Calculations on a symmetric Σ9 (221)[1-10] tilt boundary with P-for-Al substitution in RuAl (CsCl prototype) (solute concentration per unit boundary area: 1.25 nm⁻²) with r²SCAN + Landauer transport (remark: this method missed its lab check on pure metals' clean boundaries; may not be converged) yield a specific resistance added to the clean boundary's of -0.007 fΩ m², a specific resistance of 0.843 fΩ m², a mean electron reflection probability of 53.7 % and a Landauer conductance per area of 0.6375 ×10¹⁵ S/m². With r²SCAN+rVV10, we obtain for initially bare anatase TiO2(101), after replacing 5.2 O per nm² by S (A = 1.16 nm² per surface cell) a mean Bader charge before the modification (surface Ti bonded to 1 S of the added atoms) of 2.32 e, a mean Bader charge after the modification (surface Ti bonded to 1 S of the added atoms) of 2.21 e, a mean length of the intact back bonds to O before the modification (surface Ti bonded to 1 S of the added atoms) of 1.971 Å and a mean length of the intact back bonds to O after the modification (surface Ti bonded to 1 S of the added atoms) of 1.945 Å.